Simulation summary

## Hf<sub>3</sub>Zr<sub>3</sub>AlSn (R-3)
r2SCAN meta-GGA results
mean density of states in a window of roughly ±0.4 eV centred on E<sub>F</sub>: 1.085 states/eV per atom